Within r2SCAN+rVV10 with HSE06's edges, In₃Zr₄SnTe₄ [P4̄2m, no. 111] (partner: SrTiO3(001)) is found to have a Schottky barrier E_C − E_F at the junction with SrTiO₃(001) (r2SCAN+rVV10, HSE06-corrected band edges) of 1.82 eV and a hole Schottky barrier in contact with SrTiO₃(001) from r2SCAN+rVV10 using HSE06 band edges of 1.54 eV.